When orthorhombic W10GeSi5 (space group No. 42) (+2.4% uniaxial strain along [010]) is calculated with GGA-PBEsol, the distance from Si to its farthest first-shell neighbor is 2.833 Å and the average strain perpendicular to the loading direction is -0.663 %. When orthorhombic GeSi2O6 (space group No. 21) is calculated with GGA-PBE, the distance from Si to its farthest first-shell neighbor is 1.627 Å. When monoclinic TaWCSi (space group No. 12) (-1.2% biaxial strain in the (001) plane) is calculated with GGA-PBEsol, the distance from Si to its farthest first-shell neighbor is 2.625 Å and the relative change in the (001) interplanar spacing is 0.767 %. When orthorhombic cobalt nickel silicide (CoNi4Si10) (space group No. 71) (+1% biaxial strain in the (010) plane) is calculated with GGA-PBEsol, the distance from Si to its farthest first-shell neighbor is 2.689 Å and the relative change in the (010) interplanar spacing is -1.220 %. When monoclinic hafnium zirconium titanium silicide (HfZrTi2Si4) (space group No. 6) (-1.5% uniaxial strain along [010]) is calculated with GGA-PBEsol, the distance from Si to its farthest first-shell neighbor is 2.866 Å and the average strain perpendicular to the loading direction is 0.461 %. We ran GGA-PBE on monoclinic GeSiO4 (space group No. 5) (-0.75% uniaxial strain along [100]) and found that its distance from Si to its farthest first-shell neighbor is 1.648 Å and its average strain perpendicular to the loading direction is 0.208 %. When HfTi3Si3Ge (space group Pm) (+2% uniaxial strain along [001]) is calculated with GGA-PBE, the distance from Si to its farthest first-shell neighbor is 2.881 Å and the average strain perpendicular to the loading direction is -0.556 %. We ran GGA-PBE on orthorhombic titanium tantalum silicide (TiTa2Si6) (space group No. 21) (-1% uniaxial strain along [010]) and found that its distance from Si to its farthest first-shell neighbor is 2.835 Å and its average strain perpendicular to the loading direction is 0.145 %. When monoclinic In4SiO8 (space group No. 12) (at 3 GPa) is calculated with r²SCAN, the distance from Si to its farthest first-shell neighbor is 1.695 Å and the relative volume variation is -4.095 %. We ran r²SCAN on WSiC2 (space group Cm) (-2.4% biaxial strain in the (001) plane) and found that its distance from Si to its farthest first-shell neighbor is 1.927 Å and its relative change in the (001) interplanar spacing is 1.418 %. We ran GGA-PBEsol on monoclinic tantalum niobium molybdenum silicide (TaNbMoSi6) (space group No. 3) (+2% uniaxial strain along [001]) and found that its distance from Si to its farthest first-shell neighbor is 3.314 Å and its average strain perpendicular to the loading direction is -0.331 %. We ran GGA-PBE on orthorhombic tridymite (SiO2) (space group No. 20) (-1% biaxial strain in the (001) plane) and found that its distance from Si to its farthest first-shell neighbor is 1.626 Å and its relative change in the (001) interplanar spacing is -0.015 %. We ran GGA-PBE on orthorhombic tungsten molybdenum silicide (W2MoSi6) (space group No. 69) (+1.6% uniaxial strain along [010]) and found that its distance from Si to its farthest first-shell neighbor is 2.680 Å and its average strain perpendicular to the loading direction is -0.271 %. When orthorhombic Ni2GeSi (space group No. 26) (-0.5% biaxial strain in the (100) plane) is calculated with GGA-PBE, the distance from Si to its farthest first-shell neighbor is 2.787 Å and the relative change in the (100) interplanar spacing is 0.638 %. We ran GGA-PBE on monoclinic Sc2GeSiO7 (space group No. 8) (+1.6% biaxial strain in the (010) plane) and found that its distance from Si to its farthest first-shell neighbor is 1.669 Å and its relative change in the (010) interplanar spacing is -1.681 %. We ran GGA-PBE on orthorhombic hafnium platinum silicide (HfPtSi2) (space group No. 31) (-1.5% biaxial strain in the (100) plane) and found that its distance from Si to its farthest first-shell neighbor is 2.869 Å and its relative change in the (100) interplanar spacing is 1.735 %.